MoO2(acac)2 adsorbed on Mo(110) precovered with 9.1 CO per nm², 1.75 nm² cell, acac: acetylacetonate by optB88-vdW//rev-vdW-DF2 (remark: the same calculation in rev-vdW-DF2 missed its lab check on clean surfaces) → adsorption energy (negative if bound) -3.94 eV
a single N adatom on Ag(100) by r2SCAN+rVV10 → distance to the nearest Ag atom (at its lowest site) 2.16 Å, height above the clean surface's outermost atom (at its lowest site) 0.36 Å, Bader charge (at its lowest site) -1.01 e, magnitude of its Hirshfeld spin moment (at its lowest site) 0.00 μB
CH3CH(CH3)OH adsorbate on Ir(111) predosed with 1.9 hfac per square nanometre, 1.61 nm² cell, hfac: hexafluoroacetylacetonate by r2SCAN+rVV10//rev-vdW-DF2 (remark: the same calculation in rev-vdW-DF2 missed its lab check on clean surfaces) → adsorption energy (negative if bound) -1.37 eV
HfZrO4 (Pc), Al–Al complex (Al_Zr–Al_Zr), polar orthorhombic phase, Hf and Zr in alternate (001) planes, charge -1, spin 1/2, about C1 symmetry, nucleus: Zr with 7 O at 2.04 to 2.32 Å, 3.55 Å from the atom with the most spin by DD-PBE0 on HSE06 geometries (remark: this charge is never the stable one) → quadrupole coupling eQVzz/h of ⁹¹Zr -21.1 MHz, net spin on the atom (in its Voronoi cell) 0.001 electrons
gaseous BH2(CO), name: carbonyldihydridoboron by binary-encounter-Bethe (BEB) theory on G0W0 levels//ωB97X-D3(BJ) (remark: not checked against measurements) → total electron-impact ionization cross section at 10 eV 0.0814 Å², total electron-impact ionization cross section at 12 eV 0.243 Å², total electron-impact ionization cross section at 15 eV 0.585 Å², total electron-impact ionization cross section at 20 eV 1.70 Å², total electron-impact ionization cross section at 30 eV 3.59 Å², total electron-impact ionization cross section at 50 eV 5.20 Å²
clean (010) surface of β-Ga2O3, surface O atom (bonded to Ga, and to Mo of the adsorbate; 1.0 Å above the adsorbate-free surface's top heavy atom) beside reacted MoF6 (split into F4Mo (on Ga and O) and 2 × F (on Ga)), coverage 0.73 per nm² by HSE06 ΔSCF on r2SCAN+rVV10 geometries (remark: its lab check passed, but had no case like this; the surface is metastable, as it has a lower form; other products may be lower; less sure, as electrons probably drifted into a level that the hole pulls down) → core-level O 1s binding energy (from the vacuum level of the adsorbate-free surface, calibrated to one measured line) 538.42 eV, core-level O 1s binding-energy shift (relative to the substrate's own line) 2.13 eV
bare monoclinic HfO2(-111), one impact of a neutral 50 eV Ne atom, incident along the normal, on a line that passes 0.80 Å from O 1.2 Å below the top and 1.59 Å from Hf 1.2 Å below the top, slab at 0 K, depths below the host's highest atom, negative above it by r2SCAN molecular dynamics (remark: one trajectory, not a mean) → gain in potential energy (at 0.6 fs) -0.02 eV, gain in potential energy (at 3.6 fs) -0.02 eV, gain in potential energy (at 6.5 fs) 0.18 eV, gain in potential energy (at 9.5 fs) 2.06 eV, gain in potential energy (at 12.7 fs) 12.45 eV, gain in potential energy (at 14.1 fs) 17.70 eV
gaseous Nb(CH3NCH2)(N(CH3)2)4 by ωB97M-V//ωB97X-D3(BJ) → ground-state spin multiplicity 2
AlN(0001) with a 3:4 ratio of adsorbed F to top-layer Al, surface Al atom (bonded to 3 N, and to O of the adsorbate; 1.9 Å below the adsorbate-free surface's top heavy atom; one of 2 alike) beside intact adsorbed acetic acid, coverage 1.00 per nm² by r2SCAN ΔSCF on r2SCAN+rVV10 geometries (remark: its lab check passed, but had no case like this; the slab has an unscreened polarization field; the slab's own field lowers the top's lines by roughly 0.55 eV against the substrate's; a bond of the surface opens) → core-level Al 2p3/2 binding-energy shift (relative to the substrate's own line) 0.43 eV, initial-state part of the Al 2p3/2 shift (relative to the substrate's own line) 0.19 eV
AlN (P63mc) with O on 6.25% of the N sites (3.0×10²¹ cm⁻³), periodic array of neutral dopants, at the undoped r2SCAN lattice, no spin-orbit coupling by LAK on r2SCAN geometries (remark: the same calculation in HSE06 missed its lab check) → computed change in the band gap on doping (between the host-like band edges) -0.634 eV
O diffusion along the Σ7 (21-30)[0001] symmetric tilt grain boundary in hcp Ru by DFT (PBEsol) (remark: the same calculation in r2SCAN missed its lab check) → energy of the substitutional O above the most stable state of O there 0.49 eV, energy of the interstitial O above the most stable state of O there 0.00 eV
α-cristobalite SiO2(101) surface with 4.9 single silanol groups per nm², band of the antisymmetric Hf-O stretch of O bonded to C and Hf (one mode per cell) at the reacting site after the step O-Hf(OMe)3* → O-HfH(OMe)2* + H2C=O (earlier: Hf(OMe)4 monomer binds at O-H and loses OMe as MeOH), 1.6 nm² cell by rev-vdW-DF2 (remark: not checked against measurements; the product may have lower forms; less sure, as it couples to atoms that were held) → infrared intensity (per cell, field normal to the surface) 2.8 km/mol